{"compound": "ScAgSn intermetallic", "space_group": "P6_3mc", "system": "(10-10) slab, 7.9 Å thick", "method": "r2SCAN meta-GGA", "surface energy [J/m²]": 1.34}
{"compound": "SrAgBi", "space_group": "R-3m", "system": "(11-20) surface, 10.0 Å film", "method": "BLYP", "remark": "doubtful: it includes the strain energy of another functional's geometry", "surface energy [J/m²]": 0.44}
{"compound": "scandium telluride Sc2Te3", "space_group": "Fddd", "system": "(001) slab, 12.2 Å thick", "method": "HISS", "remark": "doubtful: it includes the strain energy of another functional's geometry", "surface energy [J/m²]": 0.35}
{"compound": "Ge1 Hg1 K2 Se4(100) slab", "space_group": "I-42m", "system": "7.9 Å thick", "method": "BLYP", "remark": "doubtful: it includes the strain energy of another functional's geometry", "surface energy [J/m²]": 0.14}
{"compound": "iridium rhodium germanide IrRhGe4", "space_group": "I4_1/amd", "system": "(110) slab, 6.2 Å thick", "method": "rVV10", "remark": "doubtful: it includes the strain energy of another functional's geometry", "surface energy [J/m²]": 1.00}
{"compound": "MgPb2SSe2", "space_group": "Imm2", "system": "(100) surface, 4.1 Å film", "method": "vdW-DF3-opt2", "remark": "doubtful: it includes the strain energy of another functional's geometry", "surface energy [J/m²]": 0.40}
{"compound": "Fe6Co", "space_group": "I4/mmm", "system": "(101) surface, 8.3 Å film", "method": "PET-OMat-S (machine-learned potential)", "surface energy [J/m²]": 2.68}
{"compound": "ruthenium cobalt gallium germanide RuCoGaGe", "space_group": "F-43m", "system": "(110) slab, 4.2 Å thick", "method": "AM05", "remark": "doubtful: it includes the strain energy of another functional's geometry", "surface energy [J/m²]": 1.70}
{"compound": "VRh2Ga intermetallic", "space_group": "P4/mmm", "system": "(110) slab, 5.9 Å thick", "method": "DFT (PBEsol)", "surface energy [J/m²]": 2.28}
{"compound": "Pd6CuAl2 intermetallic", "space_group": "Fmmm", "system": "(100) slab, 6.0 Å thick", "method": "BLYP", "remark": "doubtful: it includes the strain energy of another functional's geometry", "surface energy [J/m²]": 1.04}
{"compound": "zirconium sulfide Zr3S", "space_group": "Cmcm", "system": "(010) slab, 5.0 Å thick", "method": "DFT (PBEsol)", "surface energy [J/m²]": 1.85}
{"compound": "C1 N2 Ti6(001) slab", "space_group": "P4_2/mnm", "system": "13.7 Å thick", "method": "r2SCAN meta-GGA", "surface energy [J/m²]": 2.88}
{"compound": "FePd4 intermetallic", "space_group": "I4/m", "system": "(110) slab, 8.6 Å thick", "method": "r2SCAN meta-GGA", "remark": "doubtful: it includes the strain energy of another functional's geometry", "surface energy [J/m²]": 1.83}
{"compound": "plutonium silicide PuSi", "space_group": "Pnma", "system": "(001) slab, 8.4 Å thick", "method": "r2SCAN meta-GGA", "remark": "doubtful: it includes the strain energy of another functional's geometry", "surface energy [J/m²]": 1.39}
{"compound": "scandium zirconium nitride Sc2ZrN3", "space_group": "P-3m1", "system": "(10-10) slab, 5.5 Å thick", "method": "r2SCAN meta-GGA", "surface energy [J/m²]": 2.84}
{"compound": "Au2Cu", "space_group": "I4/mmm", "system": "(001) surface, 21.9 Å film", "method": "r2SCAN meta-GGA", "surface energy [J/m²]": 0.84}
{"compound": "F1 In1 O3 Se1(100) slab", "space_group": "P2_1/m", "system": "8.4 Å thick", "method": "SevenNet-0 (machine-learned potential)", "surface energy [J/m²]": 0.31}
{"compound": "Ag2 Ge1 Mg1 Se4(100) slab", "space_group": "I-4", "system": "11.9 Å thick", "method": "DFT (PBEsol)", "surface energy [J/m²]": 0.47}
{"compound": "Sc3RuCo2Sn3 intermetallic", "space_group": "P-62m", "system": "(10-10) slab, 12.8 Å thick", "method": "DFT (PBEsol)", "surface energy [J/m²]": 1.65}
{"compound": "magnesium lead selenide MgPb2Se3", "space_group": "P-3m1", "system": "(10-10) slab, 7.2 Å thick", "method": "SG4", "remark": "doubtful: it includes the strain energy of another functional's geometry", "surface energy [J/m²]": 0.47}
{"compound": "mercury phosphide HgP2", "space_group": "P4_32_12", "system": "(001) slab, 9.8 Å thick", "method": "PET-MAD-S 1.6 (machine-learned potential)", "surface energy [J/m²]": 0.41}
{"compound": "SrMg2Ag4 intermetallic", "space_group": "I4/mmm", "system": "(100) slab, 14.3 Å thick", "method": "PET-OMAD-S (machine-learned potential)", "surface energy [J/m²]": 0.97}
{"compound": "Ba2 H2 Te1(101) slab", "space_group": "I4/mmm", "system": "12.4 Å thick", "method": "vdW-DF3-opt2", "remark": "doubtful: it includes the strain energy of another functional's geometry", "surface energy [J/m²]": 0.63}
{"compound": "lithium aluminum selenide LiAlSe2", "space_group": "I-42d", "system": "(110) slab, 10.3 Å thick", "method": "HSE06 hybrid DFT", "surface energy [J/m²]": 0.51}